| Crystal | Space group | System | Functional | Volume [Å³ per atom] |
|---|---|---|---|---|
| K₃GeSe₃ | C2/m, monoclinic | -3.6% biaxial strain in the (010) plane | r2SCAN meta-GGA | 30.3 |
| AgZn₂GaSe₄ | I-42m, tetragonal | - | r2SCAN meta-GGA | 23.8 |